Computed values

## cubic Ag8BC3 in Pm-3m, #221
DFT (PBEsol) results
remark: doubtful: the cell and its end members may not have kept one structure
alloy formation enthalpy from the Fm-3m parent compounds Ag2B and Ag2C: -0.459 meV/atom

## cubic Ag8B3C in Pm-3m, #221
r2SCAN+rVV10 results
remark: doubtful: it includes the strain energy of another functional's geometry
alloy formation enthalpy from the Fm-3m parent compounds Ag2B and Ag2C: -4.533 meV/atom